[WC] NbSiCSn in R3m, at a pressure of 3 GPa: density of states N(E) averaged over approximately E_F ± 0.2 eV = 0.704 states/eV per atom
[PBEsol] ordered SnS1.5Se0.5, ultrathin sheet, in the Mo2S3Se lattice: density of states N(E) averaged over approximately E_F ± 0.2 eV = 0.258 states/eV per atom
[LDA (VWN)] ZnNiB in Pmn2_1: density of states N(E) averaged over approximately E_F ± 0.2 eV = 0.350 states/eV per atom
[PBE] TaWMo2 in P2/m, +2% biaxial strain parallel to (001), zero out-of-plane strain: density of states N(E) averaged over approximately E_F ± 0.2 eV = 0.432 states/eV per atom, average Fermi velocity = 6.922 10⁵ m/s, elastic strain energy = 22.36 meV per atom, mean biaxial stress (tension positive) = 10.56 GPa